Calculations on a Cl atom (in Cl2P; bonded to P, and to Ti of the surface; one of 2 alike) of reacted PCl3 (split into Cl2P (on Ti) and Cl (on Ti)) on clean TiN(100) surface (coverage 0.86 per nm²) with PBEsol ΔSCF on r²SCAN+rVV10 geometries (remark: not checked against measurements; other products may be lower) yield a Cl 2p3/2 binding energy shift relative to Cl bonded to P in gas-phase PCl3 (work function of the adsorbate-free surface added) of -3.97 eV.
With HSE06 ΔSCF on r²SCAN+rVV10 geometries, we obtain for a Cl atom (bonded to Ti, and to Hf of the surface) of intact adsorbed TiCl4 on F-terminated m-HfO2(-111) (18.3 F nm⁻²) (coverage 0.76 per nm²) (remark: not checked against measurements; the surface is metastable, as it has a lower form; partly dissociated, with a bond stretched by over 18%; a bond of the surface opens) a chemical shift ΔEb of the chlorine 2p3/2 binding energy relative to chlorine bonded to titanium in TiCl4 vapour of -0.61 eV.
With r²SCAN ΔSCF on r²SCAN+rVV10 geometries, we obtain for a Cl atom (in AlCl2; bonded to Al) of the adsorbed product of the step O-H* + AlCl3 → O-AlCl2* + HCl on hydroxylated bixbyite In2O3(111), with 3.4 bridging OH per nm² (coverage 0.56 per nm²) (remark: not checked against measurements; the product may have lower forms) a chemical shift ΔEb of the chlorine 2p3/2 binding energy relative to chlorine bonded to aluminum in AlCl3 vapour of -3.20 eV, an initial-state contribution to the Cl 2p3/2 core-level shift relative to Cl bonded to Al in gas-phase AlCl3 of -2.18 eV and a final-state relaxation contribution to the Cl 2p3/2 chemical shift from chlorine bonded to aluminum in the free AlCl3 molecule of -1.02 eV.
Calculations on a Cl atom (bonded to Ti, and to Zr of the surface; one of 3 alike) of intact adsorbed TiCl4 on clean (-111)-oriented monoclinic ZrO2 surface (coverage 0.75 per nm²) with r²SCAN ΔSCF on r²SCAN+rVV10 geometries (remark: not checked against measurements) yield a chemical shift ΔEb of the chlorine 2p3/2 binding energy relative to chlorine bonded to titanium in TiCl4 vapour of -2.00 eV, an initial-state contribution to the Cl 2p3/2 core-level shift relative to Cl bonded to Ti in gas-phase TiCl4 of -0.79 eV and a final-state relaxation contribution to the Cl 2p3/2 chemical shift from chlorine bonded to titanium in the free TiCl4 molecule of -1.21 eV.